Simulation summary

formula, case, functional, remark, energy difference between the reversed and initial states at fixed dopant positions [meV per formula unit], P_s = ΔP/2 along the c axis [μC cm⁻²]
polar Pca2₁ phase of ZrO2 with 6.25 cat.% La and 6.25 cat.% Ta, "(001) film at +2% biaxial strain, one quasi-random Zr28La2Ta2O64 cell, uniform polarization reversal with the polar and spacer layers swapping roles", DFT (LDA), not checked against measurements, -3.7, 47.8
polar orthorhombic (Pca21) HfO2 with Y on 6.25% of the cation sites and V on 6.25% of the cation sites, "stress-free, one quasi-random Hf28Y2V2O64 cell, uniform polarization reversal with the polar and spacer layers swapping roles", DFT (LDA), not checked against measurements, -1.3, 53.8